DFT-HSE06 predicts that barium palladium tin selenide (BaPd2SnSe4) (space group I-42m) has a calculated band-gap energy (incl. SOC) of 0.00 eV.
r2SCAN+rVV10 predicts that the Sr-Ag-Sn-Bi compound Sr2Ag4SnBi3 (space group P-4m2) has a λ_dip (reflectance) of 580 nm and a dip reflectance of 40 %.
DFT-r2SCAN predicts that Cu13Fe2Ge2S16 (space group P-43m) has an E_f of -0.39 eV per atom.
DFT-r2SCAN predicts that Ti4Ta2NbMo2 (space group P-1) has an interband part of Im ε(ω) at a photon energy of 3 eV of 19 and an interband part of Im ε(ω) at a photon energy of 5 eV of 13.